Simulation summary

Within LAK on r2SCAN geometries, an O atom (bonded to 2 In and 1 Ga; 3.66 Å from the defect) at an O vacancy (charge +2; the missing O was bonded to 1 In, 1 Ga and 1 Zn; nearest metals In at 1.7 Å, Zn at 2.1 Å, Zn at 3.0 Å, Ga at 3.1 Å and Ga at 3.4 Å) in InGaZnO₄ in the amorphous state (remark: such values missed their lab check; a learned potential made the glass; includes a lasting rearrangement of the glass) is found to have a ¹⁷O QCC (C_Q) of 4.98 MHz.